compound & symmetry & case & method & remark & result \\
\hline
Cl3Si & R-3 & -0.8% biaxial strain in the (0001) plane & HLE17 & doubtful & harmonic mean of the directional hole effective masses 3.320 m_0 \\
CsI2KO6 & Pm & -0.75% biaxial strain in the (001) plane & GGA-PBEsol & - & harmonic mean of the directional hole effective masses 0.573 m_0; elastic strain energy 0.610 meV/atom; average in-plane stress (σ_xx + σ_yy)/2 (tensile > 0) -0.497 GPa \\
CSe2 & P4_2/mnm & at 6 GPa & LDA & doubtful & harmonic mean of the directional hole effective masses 0.410 m_0 \\
Al3In2N5 & Immm & on the lattice of Sc3In2N5 & GGA-PBEsol & - & harmonic mean of the directional hole effective masses 0.615 m_0 \\
zinc blende MgSe & - & +1.12% shear strain between [001] and [110] & WC & - & harmonic mean of the directional hole effective masses 0.491 m_0 \\
LaPPbSe & R3m & - & LAK & - & harmonic mean of the directional hole effective masses 0.361 m_0 \\
HfO8Zr3 & C2/m & - & revTPSS & - & harmonic mean of the directional hole effective masses 1.915 m_0 \\
Mg3CdZn2Se6 & Cm & on the lattice of Mg3CdZn2S6 & GGA-PBEsol & - & harmonic mean of the directional hole effective masses 0.478 m_0 \\
C7H16F3NO3S & P-1 & at 2 GPa & r2SCAN+D3(BJ) & doubtful & harmonic mean of the directional hole effective masses 8.076 m_0 \\
Cd2Mg2S3Se & Cmm2 & - & GAM & - & harmonic mean of the directional hole effective masses 0.539 m_0; isotropic shear modulus μ (Hill approximation) 19.22 GPa; E_VRH 50.88 GPa; Poisson's ratio (Voigt–Reuss–Hill average) 0.324; longitudinal sound speed in the polycrystalline material 4.529 km s⁻¹ \\
C12H12Cl4N2Pt & P-1 & - & HISS & doubtful & harmonic mean of the directional hole effective masses 1.796 m_0 \\
Ga2SeTe & P3m1 & - & r2SCAN+D3(BJ) & - & harmonic mean of the directional hole effective masses 0.248 m_0; isotropic shear modulus μ (Hill approximation) 19.08 GPa; E_VRH 47.23 GPa; c11 90.07 GPa; c12 23.54 GPa \\
Mg2O7V2 & P-1 & +1.5% biaxial strain in the (001) plane & HSE06 & doubtful & harmonic mean of the directional hole effective masses 2.598 m_0 \\
hemusite (Cu6MoS8Sn) & - & - & r²SCAN & - & harmonic mean of the directional hole effective masses 0.521 m_0 \\
Br3C2N & P2_1/c & at 1.5 GPa & r2SCAN+D3(BJ) & doubtful & harmonic mean of the directional hole effective masses 2.768 m_0 \\
Cl2OZn2 & Fddd & +1.5% uniaxial strain along [001], other dimensions held & HSE06 & doubtful & harmonic mean of the directional hole effective masses 1.341 m_0 \\
C6H12S2 & P-1 & - & r2SCAN+D3(BJ) & doubtful & harmonic mean of the directional hole effective masses 5.257 m_0 \\
MgPb2Se3 & Immm & - & r²SCAN & - & harmonic mean of the directional hole effective masses 0.222 m_0 \\
AgCN & R3m & -0.5% biaxial strain in the (11-20) plane & r2SCAN+D3(BJ) & doubtful: it relaxed to a cell whose proportions differ from the given one's by over 8% & harmonic mean of the directional hole effective masses 1.349 m_0; elastic strain energy 0.663 meV/atom; average in-plane stress (σ_xx + σ_yy)/2 (tensile > 0) -1.167 GPa \\
Mg4SSe2Te & C222 & -1.6% uniaxial strain along [001] & GGA-PBEsol & doubtful & harmonic mean of the directional hole effective masses 1.240 m_0 \\
fcc Ar & Fm-3m & - & LDA & doubtful & harmonic mean of the directional hole effective masses 1.820 m_0 \\
V2Hf2O7 & C2/m & - & r²SCAN & doubtful & harmonic mean of the directional hole effective masses 3.958 m_0 \\
K2TiBr4I2 & C2/m & - & r²SCAN & doubtful & harmonic mean of the directional hole effective masses 1.336 m_0 \\
LiIn2AsS2 & I-4m2 & - & LDA & - & harmonic mean of the directional hole effective masses 0.239 m_0 \\
CsS2Y & R-3m & - & WC & - & harmonic mean of the directional hole effective masses 0.562 m_0 \\
Rb2GeBr2I2 & I4/mmm & - & r²SCAN & - & harmonic mean of the directional hole effective masses 0.177 m_0 \\
C4H4N2O3 & P-1 & at 6 GPa & r2SCAN+D3(BJ) & - & harmonic mean of the directional hole effective masses 2.424 m_0 \\
O8Si2SnZr & I-4 & -1.5% biaxial strain in the (001) plane & MS-B86bl & doubtful & harmonic mean of the directional hole effective masses 1.685 m_0 \\
AsCl5 & C2/m & - & HSE06+D3 & doubtful & harmonic mean of the directional hole effective masses 1.507 m_0 \\
O2Se & Aea2 & - & LDA & doubtful & harmonic mean of the directional hole effective masses 1.635 m_0 \\
BiLi6O8Ta & Fmm2 & -3% uniaxial strain along [010] & r2SCAN+SOC & doubtful & harmonic mean of the directional hole effective masses 2.621 m_0 \\
GeO7Sr3Ti & I4mm & on the lattice of Sr3TiSnO7 & HSE06 & doubtful & harmonic mean of the directional hole effective masses 1.617 m_0 \\